Formula & Symmetry & Case & Theory & Result \\
\hline
orthorhombic Cs2 O3 Pb1 & Cmcm, orthorhombic & neutral oxygen vacancy ($\mathrm{V_{O}}$) (3-fold site), 36-atom cell, from the pure elements & MACE-MPA-0+D3(BJ) (machine-learned potential) & formation energy 1.6 eV \\
YTh & P4/mmm & - & DFT-r2SCAN & theoretical density 8.214 g cm⁻³; average distance from each atom to its closest neighbor 3.575 angstrom; average distance from Th to its 12 nearest neighbors 3.580 angstrom; average distance from Y to its 12 nearest neighbors 3.580 angstrom \\